DFT results

PBEsol run on tetragonal ordered FrNaTe0.75Se0.25 [I4mm] finished: aggregate compressional wave velocity VP = 2.290 km/s, polycrystalline transverse sound velocity = 1.234 km/s, θD from the mean sound velocity = 121.4 K